Computed values

crystal  symmetry  functional  formation energy [eV/atom]  observed
monoclinic Na₄In₄Po₃Te  Cm, monoclinic  r2SCAN  -0.64  -
rhombohedral intermetallic Ba₂AgAl  R3m, rhombohedral  r2SCAN  -0.22  -
InGa3N2As2  P3m1  AM05  -0.15  -
GeSe2  P41212  r²SCAN+rVV10  -0.24  GeSe2 (phase not stated): formation enthalpy -93.2 kJ/mol (single crystal, 298.15 K, mean of two discrepant calorimetric methods, uncertainty 12 kJ/mol, fluorine combustion)